compound & symmetry & system & functional & remark & result \\
\hline
orthorhombic Hf3SnO8 & Immm & using the SnGe3O8 cell parameters & HSE06@PBE & - & calculated minimum direct energy gap 5.656 eV \\
Ga2PAs & Cm & - & r2SCAN & doubtful: it includes the strain energy of another functional's geometry & ΔHf -0.48 eV/atom \\
monoclinic ordered Ge0.25Si0.75O2 & C2/m & ε_[001] = +1%, uniaxial & SevenNet-l3i5 (machine-learned potential) & - & volume 8.4 Å³ per atom \\
tetragonal ordered Sn0.2Si0.8C & I-4m2 & (001) plane strained biaxially by +1.5% & PBE0 & - & calculated minimum direct energy gap 2.794 eV \\